Calculated properties

crystal  case  theory  remark  result
reaction 1/2 [ScCl3]2(g) + 4 SiH3N(CH3)2(g) → ScSi(s) + 4 CH3NCH2(g) + 3 SiH3Cl(g) + 7/2 H2(g)  -  RPBE//rev-vdW-DF2  this method missed its lab check, putting depositions too far uphill  ΔE_elec of reaction 6.27 eV; free energy change of the reaction at 200 °C, 1 bar of each gas 1.78 eV; free energy change of the reaction at 300 °C, 1 bar of each gas 1.02 eV; free energy change of the reaction at 400 °C, 1 bar of each gas 0.24 eV
AlN(10-10), with one NH2 on each top Al and one H on each top N  band of the antisymmetric Al-N stretch of NH bonded to three Al (one mode per cell) at the reacting site after the step N-H* + HfCl4 → N-HfCl3* + HCl, 0.9 nm² cell  rev-vdW-DF2  not checked against measurements; the product may have lower forms; less sure, as it couples to atoms that were held  integrated IR absorption intensity per cell, polarised along the surface normal 0.2 km/mol
elementary step Ir(acac)3* → Ir(CH₃C(O)CC(CH₃)O)(acac)2* + H* on Ir(111) with 3.1 C₂H₅ nm⁻² preadsorbed  1.61 nm² cell, acac: acetylacetonate  rev-vdW-DF2  this method missed its lab check on clean surfaces' barriers; the barrier may be too high, as the path starts above the reactants' lowest state; any barrier to entering the layer is left out  E_TS relative to the gas-phase reactant -0.61 eV
Mo(110)-(2×1)-O with O in threefold hollows at half-monolayer coverage  band of the Si-O stretch of O bonded to three Mo and Si (mixed with the symmetric Mo-O stretch of O bonded to three Mo and Si; one mode per cell) at the reacting site after the step SiMe3(NMe2) → SiMe3* + NMe2*, simulation cell of 1.1 nm²  rev-vdW-DF2  not checked against measurements; the product may have lower forms  integrated IR absorption intensity per cell, polarised along the surface normal 79 km/mol
chlorinated monoclinic HfO2(-111), with 9.2 Cl per nm²  reaction Hf(OiPr)4* → Hf vacancy + Hf(OiPr)4(g) at a top Hf atom (originally bonded to 4 O and 3 Cl), 1.31 nm² cell  HSE06-D3(BJ)//r2SCAN+rVV10  not checked against measurements; a state may be metastable; includes the strain of a crowded layer; may include a rearrangement of the surface  desorption energy of the volatile etch product 2.44 eV
gaseous BCl2(StBu)  name: (tert-butanethiolato)dichloroborane  CCSD(T)//ωB97X-D3(BJ)  not checked against measurements  vertical IE 9.69 eV; IP_ad 9.20 eV; adiabatic electron affinity (EA_a) 0.28 eV; negative-ion vertical detachment energy 1.35 eV
Pt(CH3)2(CO)2 adsorbed on Pt(111)  -  detailed balance with unit sticking on RPBE//rev-vdW-DF2  the same calculation in rev-vdW-DF2 missed its lab check on binding energies  desorption rate constant at 200 °C, log10(k/s⁻¹) 7.2; desorption rate constant at 300 °C, log10(k/s⁻¹) 9.0; desorption rate constant at 400 °C, log10(k/s⁻¹) 10.3
low-cristobalite SiO₂ (101) facet terminated by single silanols at 4.9/nm²  O atom (in HORu; bonded to H and Ru; accepting an H bond from O) of the adsorbed product of the step O-Ru(EtCp)* + H2O + H2O → O-Ru(OH)* + EtCpH + H2O (earlier: Ru(EtCp)(dmpd) binds at O-H and loses dmpd as Hdmpd; dmpd = 2,4-dimethylpentadienyl), surface concentration Γ = 0.61 nm⁻²  r2SCAN+rVV10  the product may have lower forms  oxygen–hydrogen bond length 0.96 Å; oxygen–ruthenium bond length 1.95 Å; d(H···A) of the H-bond accepted from O 1.66 Å; Δz above the uppermost heavy atom of the adsorbate-free surface 1.6 Å
H-containing B_C complex near the SiO₂/4H-SiC(112̄0) interface  interface 1, 2.2 Å inside the 4H-SiC  hybrid DFT (HSE06)  one site in one model; the passivant doesn't stay bonded at the defect  total spin magnetization in charge state -2 0.00 μB
bilayer of HfSSe (S-Hf-Se from the bottom) on GaSe with its upper layer shifted 5/12 of the cell's long diagonal from AbbA AbC stacking  notation read upward, anions as capital letters, coherently strained to a shared lattice, AbbA-BcA at 1/3  r2SCAN+rVV10  not checked against measurements  total energy with respect to AbbA BcA stacking 9.06 meV per unit cell; interlayer separation measured between the facing planes of atoms 3.235 Å; electrostatic potential difference (vacuum above minus vacuum below) -83.4 mV
bare GaN(10-10)  C atom (in C5HF6O2; bonded to 3 F and C; C-F 1.31 to 1.47 Å, C-C 1.50 Å) of reacted hexafluoroacetylacetone (enol) (split into C5HF6O2 (on Ga and N) and H (on N)), coverage 1.01 per nm²  HSE06 ΔSCF on r2SCAN+rVV10 geometries  not checked against measurements; other products may be lower; less sure, as electrons probably drifted into a level that the hole pulls down  C 1s photoelectron binding-energy shift ΔE_b measured from the C of a free hexafluoroacetylacetone (Hhfac) molecule that is bonded to 3 F and C at heavy-atom distances of 1.34, 1.34, 1.34 and 1.52 Å -1.67 eV
CuAu-type In₀.₅Ga₀.₅As  carbon–tin defect pair (C_As–Sn_In), chemically ordered alloy, most stable configuration at every charge state  DD-r2SCAN  not checked against measurements  relaxation volume in charge state 0 -28.9 Å³; biaxial strain coefficient of the formation energy, (001) plane, tensile strain positive, charge state q = 0 112 meV/%; formation energy change per unit tensile strain under uniaxial stress along [100] (tetragonal axes), lowest value over orientations, q = 0 46 meV/%; strain coefficient of the formation energy (tension positive) for uniaxial loading along [100] of the tetragonal cell with free lateral relaxation, most positive over orientations, charge 0 64 meV/%
amorphous In-Ga-O with In:Ga = 3:1  In atom (bonded to 5 O; 3.69 Å from the defect) at an O vacancy (charge 0; the missing O was bonded to 4 In; nearest metals In at 1.5 Å, In at 2.2 Å, In at 2.2 Å, In at 2.5 Å and In at 3.7 Å)  DFT (r2SCAN)  such values missed their lab check, which had only other elements; a learned potential made the glass; the sign means little, as η is near 1  ¹¹⁵In nuclear quadrupole coupling constant (C_Q) 274 MHz; asymmetry parameter η of the electric field gradient tensor 0.96
reaction Ti(CH3NCH2)(N(CH3)2)Cl2* → Ti(N(CH3)2)Cl2* + CH3NCH2* on Si/Ti-terminated Ti5Si3(0001)  -  harmonic transition-state theory on RPBE//rev-vdW-DF2  the program warned about an electronic state  log10 k_f(200 °C) in s⁻¹ 12.1; log10 k_f(300 °C) in s⁻¹ 12.2; log10 k_f(400 °C) in s⁻¹ 12.3; log10 k_b (s⁻¹ per site, unit coverages) at 300 °C 3.1
the reaction Si3H8* → SiH3SiH2* + SiH3* on Co/Si-terminated CoSi(100) precovered with 13.7 Si per nm²  1.17 nm² cell  harmonic transition-state theory on r2SCAN+rVV10//rev-vdW-DF2  the same calculation in rev-vdW-DF2 missed its lab check on clean surfaces' barriers; the slab's lower magnetic state isn't used  log10 k_f(200 °C) in s⁻¹ 2.6; log10 k_f(300 °C) in s⁻¹ 4.3; log10 k_f(400 °C) in s⁻¹ 5.5; log10 k_b (s⁻¹ per site, unit coverages) at 300 °C -6.8; log10 of the reaction probability per gas-surface collision at 300 °C -7.7
gaseous YCl3(AsH3)  name: (arsine)trichloroyttrium  G0W0@ωB97X-D3(BJ)//ωB97X-D3(BJ)  not checked against measurements  E_B of occupied level 7 (numbered from the HOMO, degenerate levels grouped) 22.4 eV; E_B of occupied level 8 (numbered from the HOMO, degenerate levels grouped) 23.6 eV; E_B of occupied level 9 (numbered from the HOMO, degenerate levels grouped) 23.8 eV; E_B of occupied level 10 (numbered from the HOMO, degenerate levels grouped) 33.3 eV